Simulation summary

When HfO₂:Sc (Pca2₁, 6.25% cation-site substitution, 1.56% of O sites vacant for charge balance) (Hf₃₀Sc₂O₆₃ SQS (one configuration), (111) film strained biaxially by +1%, collective polarization reversal with role reversal of polar and spacer layers) is calculated with HSE06 on r2SCAN+rVV10 geometries (remark: another path to the same state is lower), the computed energy band gap (at the transition state) is 5.37 eV.
When ZrO₂ (Pca2₁) doped with Sn at 6.25% of the cation sublattice (Zr₃₀Sn₂O₆₄ SQS (one configuration), (001) film strained biaxially by 0%, collective polarization reversal with role reversal of polar and spacer layers) is calculated with HSE06 on r2SCAN+rVV10 geometries, the computed energy band gap (at the transition state) is 5.58 eV.